Relaxed structures from a DFT study of these cases, among others:
- the reaction OH(surface) + HF(g) → F(surface) + H2O(g) on hydroxylated monoclinic ZrO2(-111), with 4.5 bridging OH per nm², after replacing 0.8 OH per nm² by F
- the reaction OH(surface) + 1/2 F2(g) → F(surface) + 1/2 O2(g) + 1/2 H2(g) on hydroxylated monoclinic ZrO2(-111), with 4.5 bridging OH per nm², after replacing 0.8 OH per nm² by F
- the reaction OH(surface) + HF(g) → F(surface) + H2O(g) on hydroxylated monoclinic ZrO2(-111), with 4.5 bridging OH per nm², after replacing 1.5 OH per nm² by F
- the reaction OH(surface) + 1/2 F2(g) → F(surface) + 1/2 O2(g) + 1/2 H2(g) on hydroxylated monoclinic ZrO2(-111), with 4.5 bridging OH per nm², after replacing 1.5 OH per nm² by F
- the reaction OH(surface) + HF(g) → F(surface) + H2O(g) on hydroxylated monoclinic ZrO2(-111), with 4.5 bridging OH per nm², after replacing 3.0 OH per nm² by F
- the reaction OH(surface) + 1/2 F2(g) → F(surface) + 1/2 O2(g) + 1/2 H2(g) on hydroxylated monoclinic ZrO2(-111), with 4.5 bridging OH per nm², after replacing 3.0 OH per nm² by F
- the removal of one surface atom as ZrF4(g) on hydroxylated monoclinic ZrO2(-111), with 4.5 bridging OH per nm², after replacing 3.0 OH per nm² by F
- the reaction OH(surface) + HF(g) → F(surface) + H2O(g) on hydroxylated monoclinic ZrO2(-111), with 4.5 bridging OH per nm², after replacing 4.5 OH per nm² by F

They can include metastable forms and reference structures, such as a clean host or a free molecule. Learned potentials proposed many of the starting structures, and made any amorphous part.

The surface at one coverage (FH11O77Zr36), relaxed in r2SCAN+rVV10 with the first 45 atoms held:
125
Lattice="11.9703 0 0 -4.9808 11.1149 0 0 0 30" pbc="T T F"
H 0.136 2.003 2.001
H 6.455 5.707 2.001
H 0.808 9.414 2
H 7.439 2.711 2.131
H 1.79 6.416 2.131
H -3.862 10.115 2.135
O -0.314 2.757 2.399
O 6.005 6.461 2.4
O 0.357 10.167 2.4
O 7.946 3.331 2.665
O 2.297 7.037 2.664
O -3.355 10.739 2.665
O 10.665 0.424 3.315
O 5.014 4.129 3.315
O -0.636 7.834 3.316
O 4.149 0.677 3.63
O 8.146 0.699 3.563
Zr 9.684 2.355 3.648
O -1.501 4.382 3.631
O 2.496 4.404 3.561
Zr 4.033 6.059 3.648
O -3.155 8.109 3.562
O 4.819 8.087 3.63
Zr -1.617 9.764 3.647
Zr 3.741 2.632 4.046
Zr -1.91 6.337 4.046
Zr 4.411 10.042 4.046
Zr 6.226 0.108 4.101
Zr 0.575 3.813 4.1
Zr 6.894 7.518 4.101
O 1.751 2.014 4.175
O 8.07 5.719 4.178
O 2.42 9.424 4.178
Zr 0.501 0.4 4.405
Zr 6.821 4.106 4.405
Zr 1.17 7.811 4.405
O 5.89 2.14 4.743
O 0.24 5.845 4.743
O 6.559 9.55 4.743
O -0.659 2.231 5.026
O 5.661 5.936 5.027
O 0.01 9.641 5.027
O 8.57 3.07 5.241
O 2.919 6.775 5.241
O -2.731 10.48 5.24
O 3.805 3.022 5.988
O -1.862 6.718 5.98
O 4.459 10.407 6.001
O 6.69 0.185 6.335
O 1.029 3.886 6.306
O 7.347 7.61 6.309
O 0.242 0.314 6.547
O 6.564 4.013 6.543
O 0.918 7.734 6.541
Zr -0.092 5.735 6.841
Zr 5.56 2.032 6.861
Zr 6.223 9.44 6.851
O 4.251 0.473 7.023
O -1.4 4.169 7.046
O 4.911 7.871 7.042
Zr 6.051 6.032 7.127
Zr -0.279 2.331 7.171
Zr 0.39 9.748 7.176
Zr 8.624 3.542 7.259
Zr 2.96 7.248 7.284
Zr -2.682 10.978 7.259
O 9.731 1.712 7.402
O 4.108 5.438 7.443
O -1.568 9.161 7.401
Zr 8.425 0.143 7.615
Zr 2.774 3.871 7.574
Zr -2.873 7.587 7.575
O 1.79 1.887 7.886
O 8.113 5.573 7.865
O 2.446 9.257 7.929
O 7.303 1.985 8.128
O 1.643 5.693 8.066
O -4 9.414 8.115
O -1.084 6.692 8.401
O 4.551 2.915 8.456
O 5.218 10.291 8.472
O 6.147 6.571 9.138
O -0.251 2.72 9.19
O 0.442 10.215 9.205
O 8.985 3.653 9.397
O -2.316 11.085 9.399
O 3.253 7.314 9.486
O 8.082 0.016 9.728
O 2.475 3.774 9.68
O -3.203 7.451 9.675
Zr 1.504 1.786 10.038
Zr 7.883 5.467 10.015
Zr 2.171 9.17 10.08
O 0.274 0.174 10.346
Zr 7.741 2.073 10.344
O 6.568 3.911 10.255
Zr -3.501 9.509 10.33
Zr 4.578 3.325 10.403
Zr 2.028 5.707 10.401
Zr -1.081 6.95 10.359
Zr 5.262 10.654 10.419
O 0.014 5.119 10.456
O 0.95 7.545 10.569
Zr 5.091 7.253 10.658
O 5.8 1.526 10.796
O 9.822 1.49 10.804
Zr -1.361 3.537 10.772
O -1.472 8.935 10.782
O 6.54 8.892 10.848
Zr -0.68 10.998 10.785
O 4.168 5.366 10.947
O 3.319 1.81 11.109
O 4.003 9.077 11.133
O -2.359 5.492 11.159
O 0.427 2.692 11.745
O 6.746 6.277 11.729
O 1.026 10.043 11.776
O 8.629 3.142 12.014
O -2.584 10.58 12.037
H 0.946 3.381 12.191
H 7.269 6.896 12.25
F 1.877 5.271 12.323
H 8.183 3.89 12.428
H 0.793 9.314 12.362
H 1.957 0.218 12.45

The surface at one coverage (F2H10O76Zr36), relaxed in r2SCAN+rVV10 with the first 45 atoms held:
124
Lattice="11.9703 0 0 -4.9808 11.1149 0 0 0 30" pbc="T T F"
H 0.136 2.003 2.001
H 6.455 5.707 2.001
H 0.808 9.414 2
H 7.439 2.711 2.131
H 1.79 6.416 2.131
H -3.862 10.115 2.135
O -0.314 2.757 2.399
O 6.005 6.461 2.4
O 0.357 10.167 2.4
O 7.946 3.331 2.665
O 2.297 7.037 2.664
O -3.355 10.739 2.665
O 10.665 0.424 3.315
O 5.014 4.129 3.315
O -0.636 7.834 3.316
O 4.149 0.677 3.63
O 8.146 0.699 3.563
Zr 9.684 2.355 3.648
O -1.501 4.382 3.631
O 2.496 4.404 3.561
Zr 4.033 6.059 3.648
O -3.155 8.109 3.562
O 4.819 8.087 3.63
Zr -1.617 9.764 3.647
Zr 3.741 2.632 4.046
Zr -1.91 6.337 4.046
Zr 4.411 10.042 4.046
Zr 6.226 0.108 4.101
Zr 0.575 3.813 4.1
Zr 6.894 7.518 4.101
O 1.751 2.014 4.175
O 8.07 5.719 4.178
O 2.42 9.424 4.178
Zr 0.501 0.4 4.405
Zr 6.821 4.106 4.405
Zr 1.17 7.811 4.405
O 5.89 2.14 4.743
O 0.24 5.845 4.743
O 6.559 9.55 4.743
O -0.659 2.231 5.026
O 5.661 5.936 5.027
O 0.01 9.641 5.027
O 8.57 3.07 5.241
O 2.919 6.775 5.241
O -2.731 10.48 5.24
O 3.806 3.041 5.977
O -1.851 6.743 5.98
O 4.472 10.438 5.992
O 6.685 0.19 6.32
O 1.03 3.899 6.303
O 7.355 7.608 6.317
O 0.244 0.318 6.543
O 6.562 4.022 6.543
O 0.918 7.738 6.547
Zr 5.555 2.03 6.849
Zr -0.094 5.741 6.838
Zr 6.228 9.447 6.856
O 4.241 0.462 6.984
O -1.41 4.167 6.981
O 4.913 7.882 6.99
Zr -0.283 2.338 7.139
Zr 6.048 6.04 7.157
Zr 0.394 9.752 7.191
Zr 8.618 3.566 7.265
Zr 2.97 7.287 7.268
Zr -2.675 10.971 7.258
O 9.753 1.735 7.45
O 4.112 5.446 7.468
O -1.547 9.138 7.457
Zr 8.424 0.158 7.593
Zr 2.774 3.876 7.561
Zr -2.884 7.566 7.586
O 1.776 1.888 7.873
O 8.102 5.583 7.887
O 2.46 9.303 7.909
O 7.301 1.988 8.093
O 1.659 5.705 8.073
O -3.992 9.414 8.114
O 4.484 2.852 8.425
O -1.159 6.537 8.42
O 5.219 10.313 8.461
O -0.185 2.91 9.163
O 6.16 6.667 9.16
O 0.485 10.351 9.2
O 8.998 3.652 9.404
O 3.377 7.386 9.407
O -2.294 11.097 9.392
O 8.129 0.087 9.716
O 2.476 3.814 9.681
O -3.186 7.462 9.703
Zr 1.564 1.803 10.014
O 6.507 3.949 9.975
O 0.883 7.632 9.957
Zr 7.888 5.467 10.058
Zr 2.207 9.192 10.079
O 0.267 0.237 10.241
Zr 7.699 2.118 10.302
Zr 2.093 5.849 10.286
Zr -1.05 7 10.344
Zr -3.52 9.518 10.329
Zr 4.574 3.354 10.351
Zr 5.265 10.744 10.402
Zr -1.273 3.565 10.703
Zr 5.077 7.313 10.689
O 5.795 1.584 10.819
O 0.218 5.258 10.847
O -1.453 8.954 10.796
O 6.532 8.965 10.825
Zr -0.666 11.008 10.768
O 9.8 1.627 10.936
O 4.146 5.336 10.946
O 3.321 1.822 11.106
O -2.27 5.425 11.084
O 4.048 9.182 11.094
O 0.435 2.612 11.736
O 6.735 6.288 11.713
O 1.056 10.012 11.732
F 8.108 3.336 11.908
F 2.478 7.08 11.901
O -2.637 10.601 12.013
H 0.947 3.229 12.268
H 1.889 0.228 12.428
H 6.608 5.644 12.417
H 1.004 9.434 12.5

The surface at one coverage (F4H8O74Zr36), relaxed in r2SCAN+rVV10 with the first 45 atoms held:
122
Lattice="11.9703 0 0 -4.9808 11.1149 0 0 0 30" pbc="T T F"
H 0.136 2.003 2.001
H 6.455 5.707 2.001
H 0.808 9.414 2
H 7.439 2.711 2.131
H 1.79 6.416 2.131
H -3.862 10.115 2.135
O -0.314 2.757 2.399
O 6.005 6.461 2.4
O 0.357 10.167 2.4
O 7.946 3.331 2.665
O 2.297 7.037 2.664
O -3.355 10.739 2.665
O 10.665 0.424 3.315
O 5.014 4.129 3.315
O -0.636 7.834 3.316
O 4.149 0.677 3.63
O 8.146 0.699 3.563
Zr 9.684 2.355 3.648
O -1.501 4.382 3.631
O 2.496 4.404 3.561
Zr 4.033 6.059 3.648
O -3.155 8.109 3.562
O 4.819 8.087 3.63
Zr -1.617 9.764 3.647
Zr 3.741 2.632 4.046
Zr -1.91 6.337 4.046
Zr 4.411 10.042 4.046
Zr 6.226 0.108 4.101
Zr 0.575 3.813 4.1
Zr 6.894 7.518 4.101
O 1.751 2.014 4.175
O 8.07 5.719 4.178
O 2.42 9.424 4.178
Zr 0.501 0.4 4.405
Zr 6.821 4.106 4.405
Zr 1.17 7.811 4.405
O 5.89 2.14 4.743
O 0.24 5.845 4.743
O 6.559 9.55 4.743
O -0.659 2.231 5.026
O 5.661 5.936 5.027
O 0.01 9.641 5.027
O 8.57 3.07 5.241
O 2.919 6.775 5.241
O -2.731 10.48 5.24
O 3.804 3.042 5.98
O -1.846 6.75 5.979
O 4.474 10.45 5.985
O 6.685 0.193 6.313
O 1.033 3.896 6.309
O 7.352 7.605 6.311
O 0.247 0.324 6.543
O 6.564 4.027 6.542
O 0.917 7.736 6.545
Zr 5.554 2.035 6.849
Zr -0.096 5.74 6.846
Zr 6.223 9.447 6.852
O 4.241 0.464 6.974
O -1.412 4.171 6.967
O 4.909 7.878 6.978
Zr -0.277 2.337 7.153
Zr 6.045 6.042 7.158
Zr 0.396 9.749 7.165
Zr 8.62 3.575 7.259
Zr 2.97 7.282 7.266
Zr -2.677 10.981 7.261
O 9.758 1.739 7.466
O 4.112 5.444 7.474
O -1.539 9.145 7.471
Zr 8.423 0.161 7.584
Zr 2.771 3.869 7.576
Zr -2.881 7.57 7.578
O 1.784 1.888 7.899
O 8.102 5.595 7.889
O 2.454 9.304 7.9
O 7.308 1.997 8.088
O 1.658 5.703 8.083
O -3.993 9.41 8.092
O 4.491 2.854 8.429
O -1.158 6.55 8.428
O 5.179 10.278 8.444
O -0.166 2.973 9.151
O 6.167 6.692 9.161
O 0.509 10.393 9.173
O 9.021 3.68 9.396
O 3.37 7.385 9.4
O -2.284 11.086 9.39
O 8.136 0.099 9.711
O 2.481 3.806 9.701
O -3.168 7.498 9.702
O 0.212 0.263 10.026
O 6.515 3.965 9.952
O 0.871 7.661 9.956
Zr 1.57 1.782 10.052
Zr 7.887 5.484 10.062
Zr 2.233 9.19 10.072
Zr 7.718 2.139 10.29
Zr 2.08 5.846 10.292
Zr -3.56 9.54 10.295
Zr 4.582 3.36 10.356
Zr -1.059 7.047 10.355
Zr 5.259 10.769 10.377
Zr -1.271 3.603 10.679
Zr 5.066 7.317 10.686
Zr -0.609 11.014 10.701
O 5.833 1.6 10.816
O 0.197 5.289 10.823
O 6.519 9.005 10.818
O 9.807 1.655 10.931
O 4.15 5.348 10.936
O -1.48 9.022 10.907
O 3.366 1.784 11.072
O -2.272 5.466 11.079
O 4.05 9.185 11.084
F 0.416 2.623 11.638
O 6.737 6.314 11.705
O 1.08 10.025 11.712
F 8.126 3.396 11.875
F 2.486 7.108 11.878
F -3.022 10.765 11.868
H 6.654 5.718 12.456
H 1.012 9.444 12.476

The surface at one coverage (F4H8O74Zr36), relaxed in r2SCAN+rVV10 with the first 45 atoms held:
122
Lattice="11.9703 0 0 -4.9808 11.1149 0 0 0 30" pbc="T T F"
H 0.136 2.003 2.001
H 6.455 5.707 2.001
H 0.808 9.414 2
H 7.439 2.711 2.131
H 1.79 6.416 2.131
H -3.862 10.115 2.135
O -0.314 2.757 2.399
O 6.005 6.461 2.4
O 0.357 10.167 2.4
O 7.946 3.331 2.665
O 2.297 7.037 2.664
O -3.355 10.739 2.665
O 10.665 0.424 3.315
O 5.014 4.129 3.315
O -0.636 7.834 3.316
O 4.149 0.677 3.63
O 8.146 0.699 3.563
Zr 9.684 2.355 3.648
O -1.501 4.382 3.631
O 2.496 4.404 3.561
Zr 4.033 6.059 3.648
O -3.155 8.109 3.562
O 4.819 8.087 3.63
Zr -1.617 9.764 3.647
Zr 3.741 2.632 4.046
Zr -1.91 6.337 4.046
Zr 4.411 10.042 4.046
Zr 6.226 0.108 4.101
Zr 0.575 3.813 4.1
Zr 6.894 7.518 4.101
O 1.751 2.014 4.175
O 8.07 5.719 4.178
O 2.42 9.424 4.178
Zr 0.501 0.4 4.405
Zr 6.821 4.106 4.405
Zr 1.17 7.811 4.405
O 5.89 2.14 4.743
O 0.24 5.845 4.743
O 6.559 9.55 4.743
O -0.659 2.231 5.026
O 5.661 5.936 5.027
O 0.01 9.641 5.027
O 8.57 3.07 5.241
O 2.919 6.775 5.241
O -2.731 10.48 5.24
O 3.804 3.042 5.98
O -1.846 6.749 5.979
O 4.474 10.45 5.985
O 6.685 0.193 6.313
O 1.034 3.896 6.309
O 7.352 7.605 6.311
O 0.247 0.324 6.544
O 6.564 4.027 6.542
O 0.917 7.735 6.545
Zr 5.554 2.035 6.849
Zr -0.096 5.74 6.846
Zr 6.222 9.447 6.852
O 4.241 0.464 6.974
O -1.412 4.171 6.967
O 4.909 7.878 6.978
Zr -0.277 2.338 7.154
Zr 6.046 6.043 7.158
Zr 0.396 9.75 7.165
Zr 8.62 3.574 7.26
Zr 2.969 7.281 7.266
Zr -2.678 10.98 7.261
O 9.758 1.739 7.465
O 4.111 5.444 7.472
O -1.54 9.145 7.47
Zr 8.423 0.161 7.586
Zr 2.771 3.869 7.577
Zr -2.881 7.569 7.579
O 1.785 1.887 7.9
O 8.103 5.595 7.889
O 2.454 9.304 7.901
O 7.308 1.997 8.09
O 1.658 5.703 8.085
O -3.993 9.409 8.093
O 4.491 2.854 8.43
O -1.157 6.551 8.429
O 5.18 10.279 8.445
O -0.166 2.971 9.151
O 6.167 6.692 9.16
O 0.508 10.391 9.173
O 9.02 3.679 9.397
O 3.37 7.384 9.402
O -2.284 11.085 9.391
O 8.136 0.099 9.713
O 2.481 3.805 9.702
O -3.168 7.497 9.703
O 0.214 0.262 10.032
O 6.516 3.965 9.957
O 0.872 7.662 9.965
Zr 1.57 1.782 10.053
Zr 7.887 5.484 10.062
Zr 2.233 9.191 10.072
Zr 7.718 2.138 10.292
Zr 2.081 5.845 10.294
Zr -3.559 9.54 10.298
Zr 4.582 3.359 10.358
Zr -1.06 7.046 10.357
Zr 5.258 10.768 10.38
Zr -1.27 3.602 10.68
Zr 5.067 7.317 10.687
Zr -0.608 11.013 10.703
O 5.833 1.598 10.817
O 0.196 5.288 10.824
O 6.52 9.002 10.819
O 9.809 1.654 10.931
O 4.152 5.346 10.936
O -1.478 9.02 10.908
O 3.366 1.783 11.072
O -2.273 5.465 11.08
O 4.05 9.185 11.084
F 0.416 2.623 11.639
O 6.737 6.314 11.709
O 1.079 10.024 11.717
F 8.128 3.389 11.881
F 2.49 7.1 11.885
F -3.014 10.761 11.871
H 6.634 5.691 12.435
H 0.985 9.407 12.45

The surface at one coverage (F6H6O72Zr36), relaxed in r2SCAN+rVV10 with the first 45 atoms held:
120
Lattice="11.9703 0 0 -4.9808 11.1149 0 0 0 30" pbc="T T F"
H 0.136 2.003 2.001
H 6.455 5.707 2.001
H 0.808 9.414 2
H 7.439 2.711 2.131
H 1.79 6.416 2.131
H -3.862 10.115 2.135
O -0.314 2.757 2.399
O 6.005 6.461 2.4
O 0.357 10.167 2.4
O 7.946 3.331 2.665
O 2.297 7.037 2.664
O -3.355 10.739 2.665
O 10.665 0.424 3.315
O 5.014 4.129 3.315
O -0.636 7.834 3.316
O 4.149 0.677 3.63
O 8.146 0.699 3.563
Zr 9.684 2.355 3.648
O -1.501 4.382 3.631
O 2.496 4.404 3.561
Zr 4.033 6.059 3.648
O -3.155 8.109 3.562
O 4.819 8.087 3.63
Zr -1.617 9.764 3.647
Zr 3.741 2.632 4.046
Zr -1.91 6.337 4.046
Zr 4.411 10.042 4.046
Zr 6.226 0.108 4.101
Zr 0.575 3.813 4.1
Zr 6.894 7.518 4.101
O 1.751 2.014 4.175
O 8.07 5.719 4.178
O 2.42 9.424 4.178
Zr 0.501 0.4 4.405
Zr 6.821 4.106 4.405
Zr 1.17 7.811 4.405
O 5.89 2.14 4.743
O 0.24 5.845 4.743
O 6.559 9.55 4.743
O -0.659 2.231 5.026
O 5.661 5.936 5.027
O 0.01 9.641 5.027
O 8.57 3.07 5.241
O 2.919 6.775 5.241
O -2.731 10.48 5.24
O 3.802 3.036 5.983
O -1.848 6.742 5.983
O 4.472 10.447 5.984
O 6.685 0.192 6.315
O 1.035 3.897 6.314
O 7.355 7.602 6.314
O 0.248 0.324 6.544
O 6.567 4.029 6.544
O 0.917 7.734 6.545
Zr 5.555 2.035 6.849
Zr -0.096 5.74 6.849
Zr 6.224 9.445 6.849
O 4.24 0.468 6.974
O -1.41 4.173 6.974
O 4.91 7.878 6.975
Zr -0.277 2.339 7.162
Zr 6.043 6.044 7.162
Zr 0.393 9.749 7.162
Zr 8.622 3.572 7.26
Zr 2.971 7.277 7.26
Zr -2.679 10.982 7.26
O 9.757 1.736 7.457
O 4.106 5.441 7.457
O -1.544 9.146 7.458
Zr 8.424 0.161 7.583
Zr 2.773 3.866 7.583
Zr -2.877 7.571 7.583
O 1.783 1.888 7.905
O 8.103 5.593 7.905
O 2.452 9.297 7.905
O 7.308 1.998 8.093
O 1.658 5.703 8.093
O -3.993 9.408 8.093
O 4.508 2.865 8.437
O -1.143 6.57 8.436
O 5.178 10.275 8.437
O -0.179 2.958 9.164
O 6.141 6.663 9.164
O 0.49 10.367 9.164
O 9.024 3.675 9.386
O 3.374 7.38 9.386
O -2.276 11.085 9.386
O 8.128 0.089 9.706
O 2.477 3.794 9.706
O -3.173 7.499 9.706
O 0.217 0.244 10.014
O 6.537 3.949 10.014
O 0.887 7.654 10.014
Zr 1.561 1.778 10.059
Zr 7.881 5.483 10.059
Zr 2.23 9.188 10.059
Zr 7.731 2.124 10.296
Zr 2.08 5.829 10.296
Zr -3.57 9.534 10.296
Zr 4.593 3.34 10.37
Zr -1.057 7.045 10.37
Zr 5.263 10.749 10.371
Zr -1.297 3.59 10.698
Zr 5.024 7.295 10.698
Zr -0.627 11 10.698
O 5.846 1.574 10.83
O 0.195 5.278 10.829
O 6.515 8.983 10.829
O 9.825 1.618 10.899
O 4.175 5.323 10.9
O -1.475 9.027 10.898
O 3.369 1.772 11.07
O -2.281 5.476 11.07
O 4.039 9.181 11.07
F 0.405 2.609 11.642
F 6.725 6.314 11.642
F 1.074 10.018 11.643
F 8.284 3.363 11.854
F 2.632 7.067 11.855
F -3.016 10.773 11.854

The surface at one coverage (F6H6O72Zr36), relaxed in r2SCAN+rVV10 with the first 45 atoms held:
120
Lattice="11.9703 0 0 -4.9808 11.1149 0 0 0 30" pbc="T T F"
H 0.136 2.003 2.001
H 6.455 5.707 2.001
H 0.808 9.414 2
H 7.439 2.711 2.131
H 1.79 6.416 2.131
H -3.862 10.115 2.135
O -0.314 2.757 2.399
O 6.005 6.461 2.4
O 0.357 10.167 2.4
O 7.946 3.331 2.665
O 2.297 7.037 2.664
O -3.355 10.739 2.665
O 10.665 0.424 3.315
O 5.014 4.129 3.315
O -0.636 7.834 3.316
O 4.149 0.677 3.63
O 8.146 0.699 3.563
Zr 9.684 2.355 3.648
O -1.501 4.382 3.631
O 2.496 4.404 3.561
Zr 4.033 6.059 3.648
O -3.155 8.109 3.562
O 4.819 8.087 3.63
Zr -1.617 9.764 3.647
Zr 3.741 2.632 4.046
Zr -1.91 6.337 4.046
Zr 4.411 10.042 4.046
Zr 6.226 0.108 4.101
Zr 0.575 3.813 4.1
Zr 6.894 7.518 4.101
O 1.751 2.014 4.175
O 8.07 5.719 4.178
O 2.42 9.424 4.178
Zr 0.501 0.4 4.405
Zr 6.821 4.106 4.405
Zr 1.17 7.811 4.405
O 5.89 2.14 4.743
O 0.24 5.845 4.743
O 6.559 9.55 4.743
O -0.659 2.231 5.026
O 5.661 5.936 5.027
O 0.01 9.641 5.027
O 8.57 3.07 5.241
O 2.919 6.775 5.241
O -2.731 10.48 5.24
O 3.802 3.037 5.983
O -1.848 6.742 5.983
O 4.472 10.447 5.984
O 6.686 0.193 6.314
O 1.036 3.897 6.314
O 7.355 7.603 6.314
O 0.247 0.324 6.545
O 6.567 4.029 6.545
O 0.917 7.734 6.545
Zr 5.555 2.035 6.849
Zr -0.096 5.74 6.849
Zr 6.224 9.445 6.85
O 4.241 0.468 6.974
O -1.409 4.173 6.975
O 4.91 7.878 6.975
Zr -0.276 2.34 7.162
Zr 6.044 6.045 7.162
Zr 0.393 9.75 7.162
Zr 8.621 3.571 7.26
Zr 2.971 7.276 7.261
Zr -2.679 10.981 7.26
O 9.757 1.736 7.457
O 4.106 5.441 7.458
O -1.544 9.146 7.458
Zr 8.424 0.161 7.584
Zr 2.774 3.866 7.584
Zr -2.876 7.571 7.584
O 1.783 1.888 7.906
O 8.103 5.593 7.906
O 2.453 9.298 7.906
O 7.308 1.998 8.094
O 1.658 5.702 8.094
O -3.992 9.407 8.094
O 4.507 2.864 8.438
O -1.143 6.569 8.438
O 5.177 10.274 8.438
O -0.177 2.96 9.163
O 6.142 6.664 9.164
O 0.492 10.37 9.164
O 9.024 3.676 9.387
O 3.374 7.38 9.387
O -2.276 11.085 9.387
O 8.129 0.089 9.707
O 2.478 3.794 9.707
O -3.172 7.499 9.707
O 0.218 0.244 10.017
O 6.538 3.95 10.015
O 0.888 7.654 10.015
Zr 1.562 1.778 10.06
Zr 7.882 5.483 10.06
Zr 2.231 9.188 10.06
Zr 7.731 2.125 10.297
Zr 2.081 5.83 10.298
Zr -3.57 9.535 10.298
Zr 4.593 3.341 10.372
Zr -1.057 7.046 10.372
Zr 5.263 10.751 10.373
Zr -1.295 3.591 10.699
Zr 5.025 7.296 10.699
Zr -0.626 11.001 10.699
O 5.846 1.574 10.831
O 0.195 5.279 10.831
O 6.515 8.984 10.831
O 9.826 1.619 10.902
O 4.176 5.324 10.902
O -1.475 9.028 10.902
O 3.37 1.771 11.07
O -2.28 5.476 11.07
O 4.04 9.181 11.07
F 0.405 2.609 11.643
F 6.725 6.313 11.643
F 1.075 10.02 11.643
F 8.283 3.362 11.856
F 2.633 7.067 11.857
F -3.015 10.772 11.856
